DFT results

CoPt3Ni2 (C2/m, #12), (100) face, 12.9 Å thick | PBEsol+DMFT | largest screened d-shell local moment in the paramagnetic phase: 1.462 Bohr magnetons | max. instantaneous d moment: 1.867 Bohr magnetons | quasiparticle mass renormalization: 2.581
AlHfNbO6 (P4_2nm, #102) | rMS-RPBEl (remark: doubtful: it includes the strain energy of another functional's geometry) | formation enthalpy: -2.86 eV atom⁻¹